Task: estimate the RPBE//rev-vdW-DF2 result for N2O* → N2* + O* on Ru(0001) with 2.9 trimethylenemethane units per nm² preadsorbed (1.02 nm² cell, tmm: trimethylenemethane) (remark: the saddle has no imaginary mode on a rigid slab; the saddle is mainly another motion than the bond's breaking).
Answer: reverse activation barrier from the separately adsorbed products 2.76 eV, energy of the transition state relative to the gas-phase reactant 0.61 eV and energy of the transition state less that on the clean surface, both relative to the gas 0.74 eV

Task: estimate the r2SCAN+rVV10//rev-vdW-DF2 result for the surface reaction H2(a) → 2 H(a) on iridium (211) precovered with 2.2 MeCp per square nanometre (cell cross-section 1.82 nm^2) (remark: the same calculation in rev-vdW-DF2 missed its lab check on clean surfaces' barriers; the barrier may be too high, as the path starts above the reactants' lowest state; the saddle is mainly another motion than the bond's breaking).
Answer: reverse activation barrier from the separately adsorbed products 1.67 eV and energy of the transition state relative to the gas-phase reactant 0.31 eV